crystal, space group, theory, result
trigonal TlCr(SeO4)2, "P-3, no. 147", r2SCAN meta-GGA, V_zz at the Se nucleus -6.67 ×10²¹ V/m²; EFG asymmetry parameter η at the Se site 0.00
monoclinic C13H23ClO, "P2_1, no. 4", r²SCAN+rVV10, electron effective mass m_n* (density of states) 9.1 m_0; conduction-band effective DOS at 300 K 6.9e+20 cm⁻³; splitting between the lowest and second-lowest conduction bands 0.00 eV; hole eff. mass 19 m_0; m_dh* 12 m_0; effective density of states in the valence band at 300 K 1.1e+21 cm⁻³
orthorhombic NiPaU2S5, "Cmc2_1, no. 36", r2SCAN meta-GGA, 5f orbital population per U atom (occupied states) 3.1; occupied U 5f band centre relative to E_F -0.55 eV; 3p orbital population per S atom (occupied states) 4.4; occupied S 3p band centre relative to E_F -4.36 eV
orthorhombic Rb5CuO2(CO3), "Pmm2, no. 25", r2SCAN meta-GGA, "a-axis hole mass m_h,a 1.2 m_0; hole eff. mass (c direction) 37 m_0; hole effective mass along b 50 m_0"